Calculations on Sb on Sn's site in Hf3SnO8 in P2 (in the growth that favours it most) with r2SCAN with HSE06 band edges yield a defect formation energy at mid-gap of -0.45 eV. Calculations on Nb_W in triclinic WLi4O5 in P-1, no. 2 (at the chemical potential limit most favorable to the defect) with r2SCAN with HSE06 band edges yield a defect formation energy at mid-gap of 0.19 eV. Calculations on Gd_Cd in cubic BeCd3S4 in P-43m, no. 215 (at the chemical potential limit most favorable to the defect) with r2SCAN with HSE06 band edges yield a defect formation energy at mid-gap of 0.64 eV. Calculations on Mg_Cu in monoclinic Nb13CuO33 in C2/m, no. 12 (at the chemical potential limit most favorable to the defect) with r2SCAN with HSE06 band edges (remark: further charges may be stable; By its imaginary polar vibration the perfect crystal would distort at 0 K, and these numbers are for the undistorted form) yield a defect formation energy at mid-gap of 1.24 eV. Calculations on Gd_In in rhombohedral In6TeO12 in R-3, no. 148 (at the chemical potential limit most favorable to the defect) with r2SCAN with HSE06 band edges yield a defect formation energy at mid-gap of 0.54 eV. With r2SCAN with HSE06 band edges, we obtain for Mn on Hf's site in Ba2HfO4 in I4/mmm (in the growth that favours it most) (remark: further charges may be stable) a defect formation energy at mid-gap of 0.36 eV. With r2SCAN with HSE06 band edges, we obtain for Mo_V in monoclinic V2Ca2O7 in C2/m, no. 12 (at the chemical potential limit most favorable to the defect) a defect formation energy at mid-gap of -0.48 eV. With r2SCAN with HSE06 band edges, we obtain for Nb on W's site in Mg3WO6 in R-3 (site 3a at 0 0 0, in the growth that favours it most) a defect formation energy at mid-gap of 0.66 eV.